Computed values

| Formula | Space group | Case | Functional | Remark | Result |
|---|---|---|---|---|---|
| Ca4Ag3Ge | R-3m | - | r²SCAN | - | mean density of states in a window of roughly ±0.4 eV centred on EF 0.420 states/eV per atom |
| AgCuGa2Se4 | Amm2 | - | GGA-PBEsol | - | bulk modulus B 65 GPa |
| AuAg4 | - | slab model of the (001) surface, thickness ≈ 10 Å, indexed as {100} in the underlying cubic cell | HSE12+SOC | - | calculated energy gap 0.00 eV |
| LaHBr2 | P6_3/mmc | freestanding sheet, 3 layers thick | HSE06+D3 | - | vertical height h between the lowest and highest atoms 18.25 Å; mean spacing of neighbouring layers 7.181 Å |
| Au3Ag7In2 | P3m1 | Pb substituting for Ag (site 1 of 7), 1 in 28 | PET-MAD-S 1.6 (machine-learned potential) | - | substitution energy 0.45 eV |
| CaPb2Te3 | P-3m1 | - | r²SCAN | - | volume 34.3 Å³/atom |
| BaTl2O2 | R-3m | - | rev-vdW-DF2 | doubtful: it relaxed to a cell whose proportions differ from the given one's by over 8% | bulk modulus B 34 GPa |
| SrAu2SiSe4 | I222 | - | PBEsol+D3 | doubtful: it includes the strain energy of another functional's geometry | enthalpy of formation -0.63 eV/atom |
| BiTeO3I | P2_1/c | Bi-site Sn, 1 out of 4 | SCAN+rVV10 | - | total magnetic moment per cell 0.999 μ_B; largest atomic spin magnetic moment 0.332 μ_B |
| CoNi4 | I4/m | (1 1 0) surface, 7.8 Å thick film | r²SCAN | - | mean nearest-neighbour distance 2.378 Å; extent of the slab's atomic coordinates along the surface normal 6.784 Å; minimum nearest-neighbour distance 2.352 Å |
| BaAu2Si | I4_1/amd | (1 1 0) surface, 5.6 Å thick film | WC | - | E_vac − EF 3.79 eV |
| Hf2TaAu | P4/mmm | (1 1 0) surface, 9.5 Å thick film | HSE | - | mean density of states in a window of roughly ±0.2 eV centred on EF 0.469 states/eV per atom |
| TaCoNiAl | F-43m | (1 1 0) surface, 6.3 Å thick film | DFT-LDA | - | E_vac − EF 4.67 eV |
| Zr10IrSb5 | C2 | Zr-site Sc (site 4 of 6), 1 out of 20 | HSE | - | mean density of states in a window of roughly ±0.4 eV centred on EF 0.572 states/eV per atom |
| Nb2VC2 | C2/m | - | GGA-PBEsol | - | enthalpy of formation -0.60 eV/atom |
| ZnIn2SnO6 | R3 | Sn-site Bi, 1 out of 7 | r²SCAN | - | substitution energy 3.00 eV |